{"compound": "TiCuAl2", "space_group": "Cmmm", "system": "on the lattice of TiTaAl2", "method": "WC", "average DOS within approximately ±0.2 eV of the Fermi level [states/eV per atom]": 0.743, "average Fermi velocity [10⁵ m/s]": 3.585, "maximum local spin moment [μ_B]": 0.000}
{"compound": "FeCo5Pd2", "space_group": "P3m1, #156", "method": "LDA", "average DOS within approximately ±0.2 eV of the Fermi level [states/eV per atom]": 0.956, "spin polarisation of the electronic states near the Fermi level [%]": -41.44, "maximum local spin moment [μ_B]": 2.495}
{"compound": "LiNbS3", "space_group": "R3c, #161", "system": "-3% biaxial strain in the (0001) plane", "method": "r²SCAN+D3(BJ)-ATM", "CBM effective mass [m₀]": 0.86}
{"compound": "cubic potassium hexabromoplatinate(IV)", "system": "+3% biaxial strain in the (001) plane, other dimensions held", "method": "SevenNet-l3i5 (machine-learned potential)", "strain energy Es [meV per atom]": 4.688, "mean in-plane stress (negative in compression) [GPa]": 0.697}
{"compound": "LiBiI4", "space_group": "Imma, #74", "system": "+0.5% biaxial strain in the (001) plane", "method": "r2SCAN", "volume [Å3/atom]": 39.4}
{"compound": "zirconium silicate (ZrSiO4)", "space_group": "F-43m, #216", "method": "PBEsol", "Hill shear modulus [GPa]": 20.33, "E_VRH [GPa]": 57.39, "elastic stiffness constant C11 [GPa]": 125.5, "elastic stiffness constant C12 [GPa]": 98.85, "elastic stiffness constant C44 [GPa]": 27.00, "lab value": "ZrSiO4 (zircon, I41/amd): shear modulus 109 GPa (single crystal, 298 K, isotropic average, nonmetamict), Young's modulus 195 GPa (ceramic, 298 K, monolithic, average of four samples, flexure load-deflection)"}
{"compound": "CsSnClI2", "space_group": "Pmmm, #47", "method": "revPBE", "CBM effective mass [m₀]": 0.78}
{"compound": "ordered Si0.5Ge0.5", "space_group": "P2/c, #13", "system": "+3% biaxial strain in the (001) plane", "method": "PBE", "average DOS within approximately ±0.2 eV of the Fermi level [states/eV per atom]": 0.400, "strain energy Es [meV per atom]": 15.53, "mean in-plane stress (negative in compression) [GPa]": 4.388}
{"compound": "MgCdZnO3", "space_group": "P3m1", "system": "+1.5% uniaxial strain along [0001]", "method": "revPBE+D3", "volume [Å3/atom]": 13.8}
{"compound": "Zn3GeO4", "space_group": "R3m, #160", "system": "+1.5% biaxial strain in the (0001) plane", "method": "r²SCAN+rVV10", "a-axis lattice constant [Å]": 3.340, "c [Å]": 30.51, "ρ [g/cm3]": 5.625, "⟨dNN⟩ [Å]": 1.973, "minimum first-shell coordination distance d_min of Ge [Å]": 1.955, "maximum distance from Ge to its first-shell neighbors [Å]": 1.986}
{"compound": "YScInN3", "space_group": "I4mm, #107", "method": "revPBE", "theoretical band-gap energy [eV]": 0.64}
{"compound": "ordered Hf0.5Zr0.5", "space_group": "P-6m2, #187", "system": "+3% biaxial strain in the (0001) plane", "method": "LDA", "minimum optical phonon frequency ω_min at the Γ point (imaginary modes negative) [cm-1]": 81.96}